Simulation summary

| compound | case | method | remark | Ga 2p3/2 binding energy shift relative to the substrate peak [eV] |
|---|---|---|---|---|
| amorphous InGaZnO4 with 6.9 OH groups/nm² | surface Ga atom (bonded to 3 O, and to O of the adsorbate; 1.2 Å below the adsorbate-free surface's top heavy atom) beside reacted MeOH (split into CH3O (on Ga) and H (on O)), adsorption density 0.86 nm⁻² | HSE06 ΔSCF on r2SCAN+rVV10 geometries | its lab check passed, but had no case like this; one small patch, and a learned potential made the glass; the surface is metastable, as it has a lower form; other products may be lower | 0.37 |